First-principles data

formula & symmetry & case & method & remark & ω$_{max}$(Γ) [cm⁻¹] \\
\hline
WRh & P4/nmm, no. 129 & - & PET-OMAD-S (machine-learned potential) & without LO-TO splitting & 238 \\
SnSb2S2Te2 & R3m & +2.4% uniaxial strain along [1-100] & rVV10 & without LO-TO splitting & 221 \\
GaAlB$_2$Sb$_4$ & Pmm2, no. 25 & - & optPBE-vdW & without LO-TO splitting & 493 \\
Y6SbAs3Se2 & C2 & - & PET-OMAD-S (machine-learned potential) & without LO-TO splitting & 220 \\